formula	space group	case	method	DOS near E_F (about ±0.4 eV) [states/eV per atom]	near-E_F spin polarization [%]	maximum local spin moment [Bohr magnetons]
Mg2CeNi9	R-3m	Co substituting for Ni (site 1 of 3), 1 in 36	DFT (r2SCAN)	0.962	-46.60	1.835